Computed values

## KBeP3O9 in P212121
r2SCAN results
bulk modulus: 36 GPa

## Cs2FeMoS4 in Fddd
r²SCAN+rVV10 shifted to the HSE06 gap results
refractive index at 589 nm (along a): 2.21
refractive index at 589 nm (along b): 2.14
refractive index at 589 nm (along c): 2.14

## Ba2F7Mn2O3P in P21/c
r²SCAN+U results
electron mass (at 3° from c): 0.51 m_e
electron mass (along b): 0.54 m_e
electron mass (at 3° from the normal to the bc plane): 0.55 m_e

## NiVSe2 in P21/c
HSE06 results
calculated least direct gap: 0.92 eV